First-principles data

PET-OMAD-S (machine-learned potential) predicts that tetragonal AgInZnGeTe<sub>4</sub> (space group I-4) has a lowest optical phonon at the zone centre (negative if imaginary) of 22.89 cm⁻¹. GAM gives CsTl2TaSe4 (space group I-42m) a lowest optical phonon at the zone centre (negative if imaginary) of 20.10 cm⁻¹. r²SCAN predicts that tetragonal HfSiSe (space group P4/nmm) has a lowest optical phonon at the zone centre (negative if imaginary) of 93.18 cm⁻¹. GFN1-xTB (tight binding) gives orthorhombic TaSi<sub>5</sub>Ge<sub>6</sub> (space group C222) a lowest optical phonon at the zone centre (negative if imaginary) of 47.96 cm⁻¹. MACE-MPA-0 (machine-learned potential) gives orthorhombic Mg<sub>3</sub>Be<sub>2</sub>Se<sub>2</sub>Te<sub>3</sub> (space group Imm2) a lowest optical phonon at the zone centre (negative if imaginary) of 26.71 cm⁻¹. EAM (force field) gives trigonal Fe<sub>3</sub>Co<sub>2</sub>Ni (space group P-3m1) a lowest optical phonon at the zone centre (negative if imaginary) of 136.4 cm⁻¹. PET-OMat-S (machine-learned potential) predicts that rhombohedral H<sub>6</sub>MnO<sub>3</sub>F<sub>3</sub> (space group R3m) has a lowest optical phonon at the zone centre (negative if imaginary) of -488.2 cm⁻¹. PBEsol gives orthorhombic ZrV<sub>2</sub>S (space group Cmcm) a lowest optical phonon at the zone centre (negative if imaginary) of 147.9 cm⁻¹.